First-principles data

a free-standing (101) film of 8 cation layers cut from polar orthorhombic (Pca21) Hf0.5Zr0.5O2, polar axis c, Hf and Zr in alternate planes, with 1 × (O added as a peroxide) on each face per 37 Å² cell | LDA on r²SCAN+rVV10 geometries (remark: not checked against measurements) | relative energy of the parent bulk polymorph, referenced to bulk monoclinic P21/c: 43.3 meV per cation
vacuum-separated ZrO₂ (100) slab containing 6 cation planes and constructed from the nonpolar orthorhombic structure (space group Pbcn), Miller indices referred to a 5.0 × 5.6 × 5.2 Å cell, NH substituted for O, 1 per 29 Å² surface cell on each side | HSE06 on r²SCAN+rVV10 geometries (remark: not checked against measurements) | relative energy of the parent bulk polymorph, referenced to bulk monoclinic P21/c: 112.1 meV per cation